First-principles data

O₂ on clean Ru(101̄0), molecular adsorption, coverage 1.09 nm⁻²
functional: r2SCAN+rVV10
remark: at best metastable, as a reacted form is lower in r2SCAN+rVV10
net Bader charge on the adsorbate: -0.89 e
work function change on adsorption: 0.25 eV
magnitude of the adsorbate's Hirshfeld spin moment: 0.00 μB